Calculated properties

HSE03 gives a neutral Ta-site vacancy (next to 4 Mo, 4 Ta and 6 W) in orthorhombic ordered TaW1.5Mo1.5 (Pmm2) (32-atom cell) a density of states within about 0.4 eV of the Fermi energy of 0.483 states/eV per atom. r2SCAN+SOC gives Si at the In position in rhombohedral lanthanum indium oxide (La3InO) (R-3m) (1 in 7) a density of states within about 0.4 eV of the Fermi energy of 0.711 states/eV per atom. r2SCAN predicts that La2Ni3PtSi4 (P-4m2) has a density of states within about 0.4 eV of the Fermi energy of 0.532 states/eV per atom. PBEsol gives Pb at the Sn position (site 3 of 3) in monoclinic Pd-Sn compound PdSn4 (C2/m) (1 in 24) a density of states within about 0.4 eV of the Fermi energy of 0.459 states/eV per atom.